First-principles data

When tetragonal Al<sub>4</sub>NiY<sub>2</sub>Ge<sub>2</sub> (space group I4/mmm, No. 139) is calculated with r2SCAN, the shear modulus G is 67 GPa and the Young's modulus of elasticity is 163 GPa.